First-principles data

1. adsorbed CH3CH2I on Rh(111) with preadsorbed CO at 9.9 per nm², A = 1.01 nm²: rev-vdW-DF2 minimum adsorbate–surface I–Rh distance 2.72 Å, longest carbon-hydrogen bond length in the adsorbate 1.10 Å, C–C bond length in the adsorbate 1.50 Å, adsorbate C–I bond length 2.25 Å